First-principles data

r2SCAN+rVV10 run on CdCl2 on GaSe finished: interface binding energy = 10.3 meV Å⁻², interlayer spacing = 3.50 angstrom, interfacial dipole = -0.0303 eV
r2SCAN+rVV10 run on bilayer with BiOCl on top of WSeS finished: interface binding energy = 14.1 meV Å⁻², interlayer spacing = 3.31 angstrom, interfacial dipole = -0.0549 eV
r2SCAN+rVV10 run on bilayer with HfSeS on top of PdSe2 finished: interface binding energy = 13.8 meV Å⁻², interlayer spacing = 3.25 angstrom, interfacial dipole = 0.0439 eV
r2SCAN+rVV10 run on bilayer with MgI2 on top of ZrSeS finished: interface binding energy = 10.9 meV Å⁻², interlayer spacing = 3.57 angstrom, interfacial dipole = -0.108 eV
r2SCAN+rVV10 run on BiOCl on GaTe finished: interface binding energy = 11.3 meV Å⁻², interlayer spacing = 3.58 angstrom, interfacial dipole = -0.0268 eV
r2SCAN+rVV10 run on bilayer with MgI2 on top of WTeSe finished: interface binding energy = 12.3 meV Å⁻², interlayer spacing = 3.79 angstrom, interfacial dipole = -0.0882 eV